First-principles data

compound  method  remark  result
amorphous NbTaOx (Nb:Ta = 63:37)  r2SCAN+rVV10  a learned potential made the glass  mean Born charge of Nb 6.17 e; mean Born charge of O -2.49 e; mean Born charge of Ta 6.34 e
amorphous Si₀.₅Ba₀.₂₅P₀.₂₅Ox  r2SCAN+rVV10  a learned potential made the glass  mean Born charge of Ba 2.64 e; mean Born charge of O -1.66 e; mean Born charge of P 3.37 e; mean Born charge of Si 3.20 e
amorphous Al₀.₅₅La₀.₂₉Nb₀.₁₆Ox  r2SCAN+rVV10  a learned potential made the glass  mean Born charge of Al 2.80 e; mean Born charge of La 4.11 e; mean Born charge of Nb 5.17 e; mean Born charge of O -2.14 e
amorphous Zr-La-O-N (cation ratio Zr:La = 82:18, N/(N+O) = 0.42)  r2SCAN+rVV10  a learned potential made the glass  mean Born charge of La 4.37 e; mean Born charge of N -3.42 e; mean Born charge of O -2.79 e; mean Born charge of Zr 4.91 e
amorphous Zr50Ti39Nb11 oxide  r2SCAN+rVV10  a learned potential made the glass  mean Born charge of Nb 5.73 e; mean Born charge of O -2.56 e; mean Born charge of Ti 4.97 e; mean Born charge of Zr 5.40 e
an amorphous solid of 43.1% SiO2, 56.9% PbO by moles  r2SCAN+rVV10  a learned potential made the glass  mean Born charge of O -2.12 e; mean Born charge of Pb 2.85 e; mean Born charge of Si 3.31 e
amorphous Ge–Te–Se–S (30 at.% Ge, 26 at.% Te, 20 at.% Se and 24 at.% S)  r2SCAN+rVV10  a learned potential made the glass  mean Born charge of Ge 2.43 e; mean Born charge of S -1.67 e; mean Born charge of Se -1.35 e; mean Born charge of Te -0.25 e
amorphous tin zinc oxide (Sn₀.₆₅Zn₀.₃₅O₁.₆₅)  r2SCAN+rVV10  a learned potential made the glass  mean Born charge of O -2.07 e; mean Born charge of Sn 4.05 e; mean Born charge of Zn 2.25 e
amorphous B₀.₅₃Mg₀.₄₇Ox  r2SCAN+rVV10  a learned potential made the glass  mean Born charge of B 2.08 e; mean Born charge of Mg 2.05 e; mean Born charge of O -1.63 e
amorphous zirconium-silicon-oxygen (16.7 at.% Zr, 16.7 at.% Si and 66.7 at.% O)  r2SCAN+rVV10  a learned potential made the glass  mean Born charge of O -2.08 e; mean Born charge of Si 3.53 e; mean Born charge of Zr 4.78 e
amorphous Zr-Hf-Y-O-N (cation ratio Zr:Hf:Y = 45:34:21, N/(N+O) = 0.08)  r2SCAN+rVV10  a learned potential made the glass  mean Born charge of Hf 4.90 e; mean Born charge of N -3.14 e; mean Born charge of O -2.57 e; mean Born charge of Y 3.98 e; mean Born charge of Zr 5.01 e
amorphous SiBCH (atomic ratio Si:B:C:H = 15:10:43:32, 2.327 g/cc)  r2SCAN+rVV10  a learned potential made the glass  mean Born charge of B 1.34 e; mean Born charge of C -1.15 e; mean Born charge of H -0.02 e; mean Born charge of Si 2.44 e
amorphous Hf-Sr-O-N (cation ratio Hf:Sr = 62:38, N/(N+O) = 0.2)  r2SCAN+rVV10  a learned potential made the glass  mean Born charge of Hf 4.40 e; mean Born charge of N -2.95 e; mean Born charge of O -2.41 e; mean Born charge of Sr 2.59 e
amorphous Pb₀.₅Ba₀.₄Bi₀.₁Ox  r2SCAN+rVV10  a learned potential made the glass  mean Born charge of Ba 2.73 e; mean Born charge of Bi 3.09 e; mean Born charge of O -2.45 e; mean Born charge of Pb 2.32 e
amorphous Si-Al-O-N (cation ratio Si:Al = 83:17, N/(N+O) = 0.05)  r2SCAN+rVV10  a learned potential made the glass  mean Born charge of Al 2.71 e; mean Born charge of N -1.96 e; mean Born charge of O -1.66 e; mean Born charge of Si 3.21 e
amorphous Sn₀.₆In₀.₂W₀.₂Ox  r2SCAN+rVV10  a learned potential made the glass  mean Born charge of In 3.54 e; mean Born charge of O -2.11 e; mean Born charge of Sn 4.24 e; mean Born charge of W 5.93 e
amorphous phosphorus-tellurium-selenium (10 at.% P, 10 at.% Te and 80 at.% Se)  r2SCAN+rVV10  a learned potential made the glass  mean Born charge of P 1.74 e; mean Born charge of Se -0.38 e; mean Born charge of Te 1.20 e
amorphous Al₀.₆₃Zr₀.₃₇Ox  r2SCAN+rVV10  a learned potential made the glass  mean Born charge of Al 2.91 e; mean Born charge of O -2.15 e; mean Born charge of Zr 4.79 e
amorphous P–Se (11 at.% P and 89 at.% Se)  r2SCAN+rVV10  a learned potential made the glass  mean Born charge of P 1.57 e; mean Born charge of Se -0.20 e
amorphous phosphorus-tellurium-selenium (10 at.% P, 30 at.% Te and 60 at.% Se)  r2SCAN+rVV10  a learned potential made the glass  mean Born charge of P 1.83 e; mean Born charge of Se -0.76 e; mean Born charge of Te 0.90 e
amorphous Si–Sb–Se (15 at.% Si, 15 at.% Sb and 70 at.% Se)  r2SCAN+rVV10  a learned potential made the glass  mean Born charge of Sb 2.77 e; mean Born charge of Se -1.13 e; mean Born charge of Si 2.36 e
amorphous SiCNH (atomic ratio Si:C:N:H = 46:14:13:27, 2.032 g/cc)  r2SCAN+rVV10  a learned potential made the glass  mean Born charge of C -2.47 e; mean Born charge of H -0.47 e; mean Born charge of N -2.70 e; mean Born charge of Si 1.79 e
amorphous Si0.693C0.307:H (25 at.% H, density 2.187 g/cm³)  r2SCAN+rVV10  a learned potential made the glass  mean Born charge of C -2.71 e; mean Born charge of H -0.56 e; mean Born charge of Si 1.46 e
amorphous Ga43Sn40Zn17 oxide  r2SCAN+rVV10  a learned potential made the glass  mean Born charge of Ga 3.03 e; mean Born charge of O -2.03 e; mean Born charge of Sn 4.02 e; mean Born charge of Zn 2.22 e